{"compound": "Ge2SbBiTe5", "space_group": "P3m1", "method": "DFT-LDA", "energy of formation [eV/atom]": -0.13}
{"compound": "Ti4Ni4Si7", "space_group": "I4/mmm", "method": "GGA-PBE", "energy of formation [eV/atom]": -0.71}
{"compound": "Ru2Al3", "space_group": "I4/mmm", "method": "PET-MAD-S 1.6 (machine-learned potential)", "energy of formation [eV/atom]": -0.76}
{"compound": "Ga4Al4NP7", "space_group": "Cm", "method": "SevenNet-0 (machine-learned potential)", "energy of formation [eV/atom]": -0.48}
{"compound": "TbFeB4", "space_group": "Pbam", "method": "GGA-PBE", "energy of formation [eV/atom]": -0.60}
{"compound": "ordered Sn2.5Ge1.5Pb", "space_group": "Cm", "method": "PBE+D3(BJ)", "remark": "doubtful: it includes the strain energy of another functional's geometry", "energy of formation [eV/atom]": 0.13}
{"compound": "ScV3CdO8", "space_group": "Cmc21", "method": "PBE+U", "energy of formation [eV/atom]": -2.60}
{"compound": "Be2Hf2AlSb", "space_group": "P-6m2", "method": "TPSS", "remark": "doubtful: it includes the strain energy of another functional's geometry", "energy of formation [eV/atom]": -0.20}
{"compound": "Li2Mn3NbO8", "space_group": "C2/m", "method": "vdW-DF", "energy of formation [eV/atom]": -2.33}
{"compound": "K4Cd2CS2", "space_group": "P4/mmm", "method": "PET-MAD-S 1.6 (machine-learned potential)", "energy of formation [eV/atom]": -0.11}
{"compound": "Bi3TiAl2O9", "space_group": "P4/mmm", "method": "vdW-DF-C09", "energy of formation [eV/atom]": -2.32}
{"compound": "Ga2AlAs3", "space_group": "Cm", "method": "PET-OMat-S (machine-learned potential)", "energy of formation [eV/atom]": -0.38}
{"compound": "ZrWTi2Si4", "space_group": "Pmm2", "method": "r2SCAN meta-GGA", "energy of formation [eV/atom]": -0.35}
{"compound": "YbPbS2", "space_group": "R-3m", "method": "GGA-PBEsol", "remark": "doubtful", "energy of formation [eV/atom]": -1.43}
{"compound": "ordered Ga1.5Al0.5S3", "space_group": "Cm", "method": "GGA-PBE", "energy of formation [eV/atom]": -0.68}
{"compound": "ScPb2SbS6", "space_group": "Fm-3m", "method": "PET-MAD-S 1.6 (machine-learned potential)", "energy of formation [eV/atom]": -0.58}
{"compound": "ordered ZnS0.5Se0.5", "space_group": "P-4m2", "method": "GGA-PBEsol", "energy of formation [eV/atom]": -0.73}
{"compound": "LuGaSn", "space_group": "Imma", "method": "GGA-PBE", "energy of formation [eV/atom]": -0.32}
{"compound": "Ba2TaTiO6", "space_group": "Fm-3m", "method": "GGA-PBE", "energy of formation [eV/atom]": -3.06}
{"compound": "ordered Si0.5Ge0.5", "space_group": "I-4m2", "method": "rVV10", "remark": "doubtful: it includes the strain energy of another functional's geometry", "energy of formation [eV/atom]": 0.42}
{"compound": "FeCo2Mn2", "space_group": "I4/mmm", "method": "GGA-PBE", "energy of formation [eV/atom]": 0.05}
{"compound": "LuAlO3", "space_group": "C2/m", "method": "MACE-MPA-0 (machine-learned potential)", "energy of formation [eV/atom]": -3.38}
{"compound": "Eu2Re15Ge2", "space_group": "R-3m", "method": "PBE+U", "energy of formation [eV/atom]": 0.28}
{"compound": "Ti3AlC2", "space_group": "P63/mmc", "method": "GGA-PBE", "energy of formation [eV/atom]": -0.82}